DFT results

rhombohedral AgRu (R-3m, no. 166), (11-20) face, 9.5 Å thick | vdW-DF3-opt1 | work function Φ 4.62 eV
HfCrFeAl (F-43m), (110) surface, 6.5 Å film | DFT-r2SCAN (remark: doubtful: the cell isn't fully relaxed) | work function Φ 4.41 eV
monoclinic Ba3SrCu2O6 (C2, no. 5) | MACE-MPA-0 (machine-learned potential) | polycrystalline shear wave velocity 2.721 km/s | elastic Debye temperature θ_D 351.7 K
M-type LuTaO4, manganese on the tantalum site (Mn_Ta), 1 out of 4 | WC | total spin magnetic moment of the cell 2 Bohr magnetons | largest local magnetic moment (spin contribution) 1.686 Bohr magnetons